DFT results

Q: What does dielectric-dependent range-separated hybrid r2SCAN give for Cl on N's site beside Cl on N's site in free-standing monolayer h-BN (remark: such values missed their lab check)?
A: The transition level above valence band (+1/0) is 1.18 eV and the transition level relative to the vacuum level (+1/0) is -6.66 eV.

Task: estimate the r²SCAN result for AlSb (F-43m, #216) (in shear on (111) along [11-2], other stresses relaxed).
Answer: distance between the Al-Sb neighbours that the load stretches most (at 17.5% shear strain) 2.698 Å, distance between the Al-Sb neighbours that the load stretches most (at 21% shear strain) 2.706 Å, distance between the Al-Sb neighbours that the load stretches most (at 24.5% shear strain) 2.715 Å, distance between the Al-Sb neighbours that the load stretches most (at 28% shear strain) 2.724 Å, distance between the Al-Sb neighbours that the load stretches most (at 31.5% shear strain) 2.731 Å and distance between the Al-Sb neighbours that the load stretches most (at 35% shear strain) 2.739 Å

Task: estimate the RPBE//rev-vdW-DF2 result for the reaction TaH2Cp2* → TaH2(Cp)* + (Cp)* on N-terminated ε-TaN(10-11) (remark: this method puts whole depositions too far uphill; an adsorbate's ring lies on the surface, and has nearly left its metal).
Answer: reaction energy (each species adsorbed separately) -1.53 eV

Q: What does optB88-vdW//rev-vdW-DF2 give for the reaction MoF6(g) + 3/2 H2(g) + NH3(g) → MoN(s) + 6 HF(g) (remark: this method missed its lab check, putting depositions too far uphill)?
A: The electronic reaction energy is 1.50 eV, the reaction free energy with each gas at 1 bar (200 °C) is -0.13 eV, the reaction free energy with each gas at 1 bar (300 °C) is -0.48 eV and the reaction free energy with each gas at 1 bar (400 °C) is -0.83 eV.